* (101) surface of α-cristobalite SiO₂ with a single-silanol density of 4.9 nm⁻², Cl atom (in Cl2H2MoO2; bonded to Mo; accepting 2 H bonds from O) of the adsorbed product of the step O-MoCl3(OH)* + H2O → O-MoCl2(OH)2* + HCl (earlier: MoCl5 binds at O-H and loses Cl as HCl, then H2O replaces the grafted group's Cl with OH, releasing HCl), 0.61 nm⁻² coverage: HSE06 ΔSCF on r2SCAN+rVV10 geometries (remark: its lab check passed, but had no case like this; the product may have lower forms) Cl 2p3/2 BE (vs. E_vac of the adsorbate-free surface, one-point calibration to experiment) 204.67 eV
* Cl/Si(100)-(2×1) (1 ML, one Cl per dimer atom), surface Cl atom (bonded to In of the adsorbate; 2.6 Å above the adsorbate-free surface's top heavy atom) beside reacted InMe3 (split into C2H6ClIn (with Cl from the slab, with no bond to the surface) and CH3 (on Si)), 0.85 nm⁻² coverage: PBEsol ΔSCF on r2SCAN+rVV10 geometries (remark: its lab check passed, but had no case like this; other products may be lower) Cl 2p3/2 BE (vs. E_vac of the adsorbate-free surface, one-point calibration to experiment) 203.26 eV
* bare Ru(0001) surface, Cl atom (bonded to 3 Ru of the surface) of the adsorbed product of the step MoO2Cl2 → MoO2Cl* + Cl*, 0.99 nm⁻² coverage: RPBE ΔSCF on r2SCAN+rVV10 geometries (remark: its lab check passed, but had no case like this; the product may have lower forms) Cl 2p3/2 binding energy (referenced to the Fermi level, calibrated to one measured line) 198.86 eV